Calculated properties

| Compound | Symmetry | Theory | Remark | Result |
|---|---|---|---|---|
| Zr3Ti3Al2Si | No. 189 | PET-OMAD-S (machine-learned potential) | without LO-TO splitting | top optical phonon 401 cm⁻¹ |
| Rb2Ag2ThS4 | No. 12 | mTASK | - | mean electron mass 1.05 electron masses |